compound; symmetry; method; calculated band gap [eV]
O6PbSeSr; P312; SCAN0; 4.03